First-principles data

Crystal, Theory, Remark, Nearest-neighbor Co distance at the lowest-energy site [angstrom], "Perpendicular height over the clean surface's highest atom, in the most favorable site [angstrom]", Bader charge q in the most favorable site [e], Magnitude of the adatom's Hirshfeld magnetic moment (spin only) at the lowest-energy site [μ_B]
single adatom of Cu on Co(0001) with one quarter of its top-layer sites taken by Ru, RPBE, the added element's arrangement is assumed, 2.43, 1.82, 0.05, 0.07